SevenNet-0 (machine-learned potential) run on Fe₂O₃ (0001) [No. 167], film 6.6 angstroms in thickness finished: surface energy γ = 0.99 J m⁻²; vs experiment: Fe2O3 (haematite, R-3c): mean surface energy = 1.357 J/m² (surface free energy in vacuo)
PW91 run on Sn₄Ni₃ (001) [No. 12], film 10.2 angstroms in thickness (remark: doubtful: it includes the strain energy of another functional's geometry) finished: surface energy γ = 0.84 J m⁻²
SCAN run on Al₂Ga (001) [No. 139], film 11.7 angstroms in thickness (remark: doubtful: it includes the strain energy of another functional's geometry) finished: surface energy γ = 1.10 J m⁻²
SevenNet-l3i5 (machine-learned potential) run on ordered Sn₀.₅Ge₀.₅O₂ (100) [No. 65], film 12.9 angstroms in thickness finished: surface energy γ = 0.91 J m⁻²